Q: What does rev-vdW-DF2 give for NiCp2 adsorbed on Ni/Si-terminated NiSi(111) precovered with 3.9 I per nm² (1.54 nm² cell)?
A: The shortest C-Si distance (adsorbate C, surface Si) is 1.95 Å, the max. Ni-C bond length (adsorbate) is 2.15 Å and the longest C–C bond in the adsorbed species is 1.56 Å.

Q: What does rev-vdW-DF2 give for CN adsorbed on Si-terminated IrSi(011) (axes b < a < c) precovered with 15.3 Si per nm² (1.57 nm² cell) (remark: the layer is metastable)?
A: The shortest C-Si distance (adsorbate C, surface Si) is 1.85 Å and the intra-adsorbate C–N bond length is 1.17 Å.